Calculations on Ti<sub>2</sub>Pd<sub>3</sub> in Cmcm (under +2.4% shear between [010] and [001]) with PBE yield a computed band gap E<sub>g</sub> of 0.00 eV.